Simulation summary

Calculations on a Si vacancy with added H near the interface of SiO2 on Si(001) (model 3) (3.4 Å into the Si from interface 1) with r²SCAN (remark: one site in one model; its rebonding leaves an atom further out short of a bond; this method missed its lab check) yield a Si-H bond length (charge state 0) of 1.491 Å, a harmonic Si-H stretch wavenumber (charge state 0) of 2106 cm-1, an anharmonic Si-H stretch wavenumber (charge state 0) of 2005 cm-1, a harmonic Si-D stretch wavenumber (charge state 0) of 1516 cm-1 and an anharmonic Si-D stretch wavenumber (charge state 0) of 1463 cm-1.

With r²SCAN, we obtain for substitutional N on the Si site with added H near the Si4O5N2/Si(001) interface (2.1 Å into the Si from interface 1) (remark: one site in one model; the passivant doesn't stay bonded at the defect; this method missed its lab check) a Si-H bond length (charge state 0) of 1.492 Å, a harmonic Si-H stretch wavenumber (charge state 0) of 2151 cm-1, an anharmonic Si-H stretch wavenumber (charge state 0) of 2079 cm-1, a harmonic Si-D stretch wavenumber (charge state 0) of 1548 cm-1 and an anharmonic Si-D stretch wavenumber (charge state 0) of 1510 cm-1.